DFT results

ScAuZn<sub>11</sub> (space group #12) by DFT (r2SCAN) → stiffness coefficient c<sub>44</sub> 68.7 GPa, stiffness coefficient c<sub>55</sub> 54.4 GPa, stiffness coefficient c<sub>66</sub> 49.6 GPa, stiffness coefficient c<sub>15</sub> 2.2 GPa, stiffness coefficient c<sub>25</sub> 3.2 GPa, stiffness coefficient c<sub>35</sub> 1.2 GPa
Li<sub>2</sub>MnOF<sub>3</sub> (space group #76) by r2SCAN+U → μ<sub>0M</sub> 0.65 T
Ti3VTe8 (space group R-3m) by r2SCAN+rVV10 → Te 5p electron count per atom (filled states) 4.4, occupied Te 5p band centre relative to E<sub>F</sub> -2.66 eV
CrNi<sub>6</sub>Ir (space group #139), 193Ir Mössbauer spectrum by DFT (r2SCAN) → Ir isomer shift δ (vs. Ir metal) 1.29 mm/s
LiSr<sub>4</sub>Rh<sub>3</sub>H<sub>12</sub> (space group #229) by DFT (r2SCAN) → E<sub>form</sub> -0.61 eV/atom
AuBi (space group Cmcm) by DFT (r2SCAN) → E<sub>form</sub> 0.00 eV/atom
Ba<sub>3</sub>BiO (space group #221) by r2SCAN+rVV10 → unscreened intraband plasma energy 3.44 eV, lowest volume plasmon energy E<sub>p</sub> 1.56 eV, optical transparency window width ΔE above the plasmon 0.00 eV, α<sub>s</sub> (opaque sample) 60 %, light transmittance τ<sub>v</sub> of a 10 nm layer 64 %, interband ε<sub>2</sub> averaged over 800–2500 nm 8.1
Tb₂ErN₃ (terbium erbium nitride) (space group No. 164) by hybrid DFT (HSE06) (remark: 4f levels left out) → theoretical energy gap 0.83 eV